Task: estimate the PBEsol result for a (1 0 0)-oriented tetragonal BaCo₂Ge₂ surface (I4/mmm) (4.0 Å thick film).
Answer: surface energy 1.30 J/m2

Q: What does rev-vdW-DF2 give for a (1 1 0)-oriented tetragonal ordered Ba₀.₂₅Ca₀.₇₅Se surface (P4/mmm) (12.2 Å thick film) (remark: doubtful: it includes the strain energy of another functional's geometry)?
A: The surface energy is 0.40 J/m2.

Task: estimate the PBEsol result for a (1 1 0)-oriented tetragonal Al₅IrNi₃Pt surface (P4mm) (8.2 Å thick film).
Answer: surface energy 1.76 J/m2

Q: What does LDA give for a (1 0 0)-oriented monoclinic AgCl₆InRb surface (C2) (6.9 Å thick film) (remark: doubtful: it includes the strain energy of another functional's geometry)?
A: The surface energy is 0.22 J/m2.

Task: estimate the r²SCAN result for a (1 0 0)-oriented tetragonal SbSc₄Te₃ surface (I4/mmm) (11.6 Å thick film).
Answer: surface energy 0.36 J/m2

Q: What does HSE06 give for a (1 1 0)-oriented Heusler GaNi₂Ta surface (6.3 Å thick film) (remark: doubtful: it includes the strain energy of another functional's geometry)?
A: The surface energy is 2.21 J/m2.

Task: estimate the PBEsol result for a (1 0 0)-oriented orthorhombic In₃Sr₂ surface (Fdd2) (5.6 Å thick film).
Answer: surface energy 0.69 J/m2

Task: estimate the HSE06 result for a (0 0 1)-oriented tetragonal SSb₄Sc₅ surface (I4/mmm) (14.2 Å thick film) (remark: doubtful: it includes the strain energy of another functional's geometry).
Answer: surface energy 0.60 J/m2

Task: estimate the HISS result for the (110) surface of Fe2PtPd (P4/mmm) (5.7 Å film) (remark: doubtful: it includes the strain energy of another functional's geometry).
Answer: surface energy 1.63 J/m2

Task: estimate the PET-OMat-S (machine-learned potential) result for a (0 0 1)-oriented cubic CoPTe surface (P2₁3) (5.8 Å thick film).
Answer: surface energy 0.71 J/m2

Task: estimate the PET-OMAD-S (machine-learned potential) result for the (001) surface of ZrTiPd (P4/nmm) (10.5 Å film).
Answer: surface energy 2.06 J/m2

Q: What does r²SCAN give for a (112̄0)-oriented rhombohedral CaFNSr surface (R3m) (9.0 Å thick film)?
A: The surface energy is 1.13 J/m2.

Q: What does HISS give for the (010) surface of HgZn2SSe2 (Imm2) (4.0 Å film) (remark: doubtful: it includes the strain energy of another functional's geometry)?
A: The surface energy is 0.26 J/m2.

Task: estimate the MS1 result for a (1 0 0)-oriented tetragonal AlScTiZr surface (P4/nmm) (6.2 Å thick film) (remark: doubtful: it includes the strain energy of another functional's geometry).
Answer: surface energy 1.60 J/m2

Task: estimate the r2SCAN+D3(BJ) result for the (11-20) surface of NaIBr2 (P63/mmc) (11.5 Å film).
Answer: surface energy 0.19 J/m2

Task: estimate the GAM result for a (112̄0)-oriented β-CNb₂ surface (P3̄1m) (10.8 Å thick film) (remark: doubtful: it includes the strain energy of another functional's geometry).
Answer: surface energy 3.28 J/m2

Q: What does PET-MAD-S 1.6 (machine-learned potential) give for a (1 0 0)-oriented tetragonal LaMgPdSi₂ surface (I4̄m2) (8.3 Å thick film)?
A: The surface energy is 1.36 J/m2.

Q: What does HSE06 give for a (112̄0)-oriented rhombohedral Al₃As₅BIn surface (R3m) (5.9 Å thick film) (remark: doubtful: it includes the strain energy of another functional's geometry)?
A: The surface energy is 0.54 J/m2.

Task: estimate the HISS result for the (10-11) surface of Sc3Zr2N4 (R-3m) (11.0 Å film) (remark: doubtful: it includes the strain energy of another functional's geometry).
Answer: surface energy 2.71 J/m2

Task: estimate the r²SCAN result for a (1 1 0)-oriented cubic NiRuSc₂ surface (Fm3̄m) (4.4 Å thick film).
Answer: surface energy 1.71 J/m2

Task: estimate the MACE-MPA-0+D3(BJ) (machine-learned potential) result for a (0 0 1)-oriented monoclinic CdGa₂GeO₆ surface (C2/c) (5.2 Å thick film).
Answer: surface energy 1.00 J/m2

Q: What does r²SCAN give for a (1 1 0)-oriented tetragonal Y₅Zn surface (P4/mmm) (10.0 Å thick film) (remark: doubtful: it includes the strain energy of another functional's geometry)?
A: The surface energy is 1.03 J/m2.

Task: estimate the HSE06 result for the (10-10) surface of Sc3Pd2Ni (P-3m1) (3.9 Å film) (remark: doubtful: it includes the strain energy of another functional's geometry).
Answer: surface energy 1.42 J/m2

Task: estimate the HSE06 result for the (100) surface of Sc2Cu2Zn3 (C2/m) (4.2 Å film) (remark: doubtful: it includes the strain energy of another functional's geometry).
Answer: surface energy 1.33 J/m2

Task: estimate the r2SCAN+SOC result for the (10-11) surface of Pd4Cu3Al2 (P-3m1) (9.9 Å film) (remark: doubtful: it includes the strain energy of another functional's geometry).
Answer: surface energy 1.98 J/m2

Q: What does r²SCAN give for the (010) surface of BaLaAgS3 (P21/m) (4.2 Å film)?
A: The surface energy is 0.50 J/m2.

Task: estimate the PBEsol result for a (1 1 0)-oriented monoclinic Lu₂O₇Zr₂ surface (C2/m) (16.3 Å thick film).
Answer: surface energy 1.24 J/m2

Q: What does r²SCAN give for a (112̄0)-oriented trigonal MgPt₂Si₂Y surface (P3̄m1) (8.4 Å thick film)?
A: The surface energy is 1.49 J/m2.

Task: estimate the r²SCAN result for a (0 1 0)-oriented monoclinic CrRu₅ surface (Cm) (8.0 Å thick film).
Answer: surface energy 3.37 J/m2

Q: What does r2SCAN+rVV10 give for the (110) surface of Sc3RhNi2 (P4/mmm) (6.6 Å film)?
A: The surface energy is 1.78 J/m2.

Q: What does PBEsol give for the (100) surface of ScCo4Sb2 (P42/mnm) (10.9 Å film)?
A: The surface energy is 1.60 J/m2.

Task: estimate the LDA result for a (0 1 0)-oriented orthorhombic Ag₂Se₃Sn surface (Cmc2₁) (3.7 Å thick film) (remark: doubtful: it includes the strain energy of another functional's geometry).
Answer: surface energy 0.41 J/m2